Calculated properties

Task: estimate the r2SCAN+rVV10 result for the reaction Ru(EtCp)2 → C14H17Ru* + H* (by C-H scission; Ru(EtCp)2 = bis(ethylcyclopentadienyl)ruthenium) at a full inhibitor layer of 1-octanethiol (bound by OctSH → C8H17S* + ½ H2; 5.7 per nm²), less one molecule per cell, on bare Ru(0001) (1.57 nm² cell) (remark: an unconfirmed saddle; the reference layer relaxed to a lower form).
Answer: interatomic distance between the reacting carbon and hydrogen atoms at the transition state 1.56 angstrom, interatomic distance between the reacting hydrogen and ruthenium atoms at the transition state 1.71 angstrom and interatomic distance between the reacting carbon and ruthenium atoms at the transition state 2.30 angstrom